DFT results

| Crystal | Space group | System | Method | Result |
|---|---|---|---|---|
| LaSm3N4 | Pm-3m, no. 221 | -3.6% [110] uniaxial strain | PBEsol | atomic volume 15.8 Å^3/atom |
| ScAgSe2 | P3m1 | - | DD-RSH-CAM+SOC | calculated minimum direct energy gap 2.538 eV |